formula, space group, case, functional, remark, result
BTaO4, I41/amd, "(110) surface, 4.4 Å film", PBE, -, calculated direct band gap 3.078 eV
(010) La1 O6 Y3 surface, Cm, t_film = 5.5 Å, PBEsol, -, ionization potential (IP) 3.94 eV
gallium(II) sulfide, P6₃mc, "nanosheet, 2 ML", MACE-MPA-0+D3(BJ) (machine-learned potential), -, energy of cleavage 0.32 J/m^2
nickel monosilicide, -, "(001) surface slab, approximately 9 Å thick, with Ir on the outermost Ni sites", r2SCAN, -, "near-Fermi-level density of states (DOS, window half-width ≈ 0.2 eV) 0.407 states/eV per atom"
ordered BiI₀.₅Br₀.₅, C2/m, -, r2SCAN, doubtful: it includes the strain energy of another functional's geometry, mixing enthalpy with respect to C2/m BiI and C2/m BiBr 1.778 meV atom⁻¹
Ta1 W1, -, "(100) surface slab, around 11 Å in thickness", LDA, -, "near-Fermi-level density of states (DOS, window half-width ≈ 0.2 eV) 1.074 states/eV per atom"
(110) zinc-blende silicon carbide surface, -, H-terminated 7.7 Å slab, HSE06@PBE, -, ionization potential (IP) 5.71 eV
BaMgSi, P4/nmm, "(100) surface, 9.2 Å film", PBEsol, -, surface energy 0.84 J/m^2